We ran HSE06 ΔSCF on r2SCAN geometries on an In atom (with a share of the trapped electrons; neighbours O at 2.19, 2.45 and 2.45 Å; nearest metal Ga at 2.81 Å; 2.55 Å from the defect) at an O vacancy holding one H (charge -1; as H on metal; the missing O was bonded to 1 Ga and 2 Zn; nearest metals Ga at 1.8 Å, Zn at 2.1 Å, In at 2.5 Å, Zn at 3.0 Å and Zn at 3.4 Å) in amorphous InGaZnO4 (remark: not checked against measurements; a learned potential made the glass; metals trap two of the electrons, and in HSE06 such forms are almost never as stable as charge +1; includes a lasting rearrangement of the glass; without the cell's charged background, about 0.2 eV higher per unit of positive charge) and found that its EB(In 3d) − ⟨EB(In 3d, defect-free film)⟩ is 0.42 eV.